DFT results

formula & symmetry & case & method & remark & result & lab value \\
\hline
Zr₆In₄AlGa & I4/mmm & - & r2SCAN & - & B0 103 GPa & - \\
Pd₃Ge₄ & R3̄m & cobalt replacing palladium (next to 7 Ge and 1 Pd), 1 in 12 & r2SCAN & - & substitutional energy 0.46 eV & - \\
Al₂O₃ & Cmc2₁ & (1 0 0) facet, 9.7 Å film & PBEsol & - & electron affinity χ 6.25 eV & Al2O3 (phase not stated): electron affinity 1.92 eV \\
MoP & P3m1 & Ta substituting for Mo, 1 in 18 & r2SCAN+SOC & doubtful: it includes the strain energy of another functional's geometry & substitutional energy -0.36 eV & - \\
Fe₆CoGe & P4/mmm & iridium replacing cobalt, 1 in 4 & r2SCAN & - & DOS within ~0.4 eV of EF 0.551 states/eV per atom; near-EF spin polarization -38.84 %; cell spin magnetic moment 70.6 Bohr magnetons; maximum atom-resolved spin moment 2.834 Bohr magnetons & - \\
La₄Y₄Sc & I4/mmm & - & PET-MAD-S 1.6 (machine-learned potential) & - & frequency of the lowest Γ-point optical mode (negative values denote imaginary frequencies) 51.06 1/cm & - \\
Mn3Al8CdSi & Cm & far pair & PBEsol & doubtful: the cells may be in different spin or electronic states, so their differences needn't come from the stated change & pair interaction energy (negative = attractive) 0.276 eV & - \\
Cu₂SiTe₃ & Imm2 & (1 0 0) facet, 4.2 Å film & vdW-DF3-opt1 & - & IP 4.77 eV & - \\
LaCu₂Bi₂S₂O₄ & C2/m & - & HISS & - & DOS within ~0.4 eV of EF 0.237 states/eV per atom & - \\
SrRuPF & P4/nmm & (1 0 0) facet, 10.0 Å film & r2SCAN & - & DOS within ~0.2 eV of EF 0.240 states/eV per atom & - \\
ZnGa₂SeTe₃ & P1 & - & PBEsol & - & formation enthalpy -0.39 eV per atom & - \\
TiSn₂O₆ & P4₂/mnm & fluorine replacing oxygen (site 2 of 2), 1 in 24 & SOGGA11 & doubtful: it includes the strain energy of another functional's geometry & substitutional energy -0.13 eV & - \\
MgZn2S3 & Cmc21 & (100) surface, 11.6 Å film & HISS & - & calculated min. direct gap 4.551 eV & - \\
Co₅Pd & P3̄m1 & (101̄0) facet, 6.6 Å film & r2SCAN & - & average nearest-neighbor distance ⟨dNN⟩ 2.411 angstrom; slab thickness between the outermost nuclei 5.507 angstrom; smallest interatomic separation 2.365 angstrom & - \\
Pt₃Au₂ & P3̄m1 & copper replacing gold, 1 in 14 & PBEsol & - & substitutional energy -0.45 eV & - \\
LiNiH3 & R-3m & - & mBEEF & - & calculated energy gap 0.00 eV & - \\
HfTiNbSn & P4mm & - & PBEsol & - & Debye temperature from elastic constants 295.4 K & - \\
Ni₆In₂N & Fm3̄m & (1 1 1) facet, 8.7 Å film & r2SCAN & - & surface energy σ 1.31 J m-2 & - \\
Ba₄Mg₄SiGe₃ & Pm & - & r2SCAN & doubtful: the gap is so narrow that the bands may be inverted & electron effective mass m* 1.38 m_e & - \\
Ba₆S₅ & C2/m & - & r2SCAN & - & formation enthalpy -2.17 eV per atom & - \\
TiNi₃Si₄ & Pmc2₁ & antimony replacing silicon (site 3 of 4), 12.5% Sb & vdW-DF-cx & - & DOS within ~0.4 eV of EF 0.457 states/eV per atom & - \\
Cs₂SnCl₄Br₂ & I4/mmm & - & PBEsol & doubtful & hole eff. mass (directional harmonic avg.) 1.314 m_e & - \\
SrMg₂Y & P4/mmm & (1 1 0) facet, 5.6 Å film & optB88-vdW & - & E_vac − EF 2.33 eV & - \\
Sc3InGa2N6 & Amm2 & neutral Ga vacancy (site 2 of 2), 24-atom cell & HSE06 & - & calculated largest spacing between adjacent energy levels near the Fermi level 1.885 eV; calculated ε(lowest unoccupied) − ε(highest occupied) 0.000 eV & - \\